Computed values

formula; symmetry; case; functional; remark; surface energy σ [J m⁻²]; experiment
B1 MgO(110) surface; -; 9.0 Å film; SevenNet-l3i5+D3(BJ) (machine-learned potential); -; 2.6; MgO (Fm-3m): mean surface energy 1 J/m² (298 K)
iron titanium sulfide FeTi2S4; C2/m, No. 12; (001) slab, 10.1 Å film; AM05; doubtful: it includes the strain energy of another functional's geometry; 1.6; -
Cd2SSe2Zn(100) surface; I-4m2, No. 119; 6.3 Å film; LDA; doubtful: it includes the strain energy of another functional's geometry; 0.5; -
SnGeO4; Cmmm; (010) surface, 13.3 Å film; PW91; doubtful: it includes the strain energy of another functional's geometry; 0.9; -
titanium silicide TiSi; P63/mmc, No. 194; (10-10) slab, 11.8 Å film; GGA-PBEsol; -; 1.5; -
4H-Au(0001) surface; P63/mmc, No. 194; 7.2 Å film; MACE-MPA-0 (machine-learned potential); -; 0.7; Au (Fm-3m): mean surface energy 1.39 J/m² (at the melting point)
FePd intermetallic; R-3m, No. 166; (11-20) slab, 4.0 Å film; EAM (force field); -; 1.8; -
AlAs2Ga2P(11-20) surface; P3m1, No. 156; 4.0 Å film; PBE+D3(BJ); doubtful: it includes the strain energy of another functional's geometry; 0.8; -
silver bismuth sulfide AgBiS2; R-3m, No. 166; (11-20) slab, 6.2 Å film; GGA-PBEsol; -; 0.4; -
C54 Si2Ti(001) surface; -; 6.4 Å film; PET-MAD-S 1.6 (machine-learned potential); -; 2.0; -
fcc Zr(001) surface; -; 4.5 Å film; PET-MAD-S 1.6 (machine-learned potential); -; 1.3; Zr (α (hcp), P63/mmc): mean surface energy 1.9 J/m²
InSn intermetallic; P4/mmm, No. 123; (110) slab, 11.7 Å film; GGA-PBE; -; 0.4; -